BaRh₂Sn (#166) (-0.75% uniaxial strain along [0001]) was studied in PET-OMAD-S (machine-learned potential), where its volume equals 23.9 Å³ per atom.
Cd₃Pb₂STe₄ (#160) was studied in DFT (PBEsol), where its harmonic average of the effective mass of holes over crystal directions equals 0.337 m₀.
Ti₂VPd₃Ge₃ (#38) was studied in DFT (PBEsol) (remark: not the ground state; doubtful; without LO-TO splitting), where its top zone-centre optical mode equals 274 1/cm.
HfZrTiS₆ (#8) (-2.4% uniaxial strain along [010]) was studied in PET-OMAD-S+D3(BJ) (machine-learned potential) (remark: without LO-TO splitting), where its top zone-centre optical mode equals 359 1/cm.
W₄MoC₄ (#87) was studied in r2SCAN+rVV10, where its near-Fermi-level density of states (DOS, window half-width ≈ 0.2 eV) equals 0.543 states/eV per atom.
CrSn₄ (#229) (on the lattice of CrAl4) was studied in HISS, where its softest optical mode frequency at q = 0 (negative if unstable) equals -73.54 1/cm.
Within DFT (PBEsol), ordered Ge₀.₂₅Sn₀.₅Si₀.₂₅O₂ (#35) is found to have a volume of 10.3 Å³ per atom.
Within DFT (r2SCAN), Ag₂CuIn (#139) (on the lattice of Pd2CuIn) is found to have a near-Fermi-level density of states (DOS, window half-width ≈ 0.2 eV) of 0.241 states/eV per atom, an average v_F of 14.38 10⁵ m/s, an unscreened plasma energy averaged over polarisation directions of 9.256 eV, an intraband plasma frequency ω_p (E ∥ ab) of 9.159 eV, a Drude plasma frequency for light polarized along c of 9.447 eV and a ρ_0λ averaged over transport directions of 8.278 10⁻¹⁶ Ω m².